Simulation summary

With rVV10, we obtain for PdGeSe4 (P2/m) a cell volume per atom of 23 Å³/atom.

Calculations on VRuPtAu (Pmmm) (biaxially strained by -1.5% in the (100) plane) with MACE-MPA-0 (machine-learned potential) yield a total energy per atom referenced to zero strain of 7.314 meV/atom and an average of the two in-plane principal stresses (tension taken as positive) of -5.452 GPa.

With PBEsol, we obtain for Ba3In2O6 (I4/mmm) (-1% uniaxial strain parallel to [110]) a total energy per atom referenced to zero strain of 0.849 meV/atom and an axial stress under uniaxial loading (tensile positive) of -1.599 GPa.

Calculations on La2NiZnC (P4/mmm) with LDA (remark: doubtful: it includes the strain energy of another functional's geometry) yield a ΔH_f of -0.2 eV/atom.

With PBEsol, we obtain for Ti4Fe (I4/m) (biaxially strained by +1.6% in the (001) plane) an electronic density of states near the Fermi level (within about 0.2 eV) of 1.291 states/eV per atom, a total energy per atom referenced to zero strain of 5.623 meV/atom and an average of the two in-plane principal stresses (tension taken as positive) of 3.816 GPa.

Calculations on HgSiTe (Pmmn) (constrained to the HgSiSe lattice) with r²SCAN (remark: doubtful: it relaxed to a cell whose proportions differ from the given one's by over 8%) yield an electronic density of states near the Fermi level (within about 0.2 eV) of 0.338 states/eV per atom.

With HSE06, we obtain for Sr3Al2As3P (C2) (-1.2% uniaxial strain parallel to [100]) (remark: without LO-TO splitting) a highest-frequency Γ mode without LO–TO splitting of 393 cm^-1.

Calculations on TlAsF6 (R-3) with PBEsol yield an ε_∞ (isotropic average) of 2.422, a static refractive index n(0) averaged over directions of 1.556 and a refractive index difference n_e − n_o of 0.031.